Crystal & Symmetry & Theory & Average distance from the Se site to its first coordination shell [Å] \\
\hline
V$_{2}$Se$_{5}$ & P2$_{1}$/m, No. 11 & r2SCAN+D3(BJ) & 2.423 \\
β-Ga2Se3 & Cc & r2SCAN & 2.430 \\